DFT results

Q: What does r²SCAN give for a (001)-oriented surface of TbCoC (space group P42/mmc)?
A: The vacuum work function is 4.64 eV.

Task: estimate the r²SCAN result for a (010)-oriented surface of Ge5Te6 (space group C2/m).
Answer: vacuum work function 4.95 eV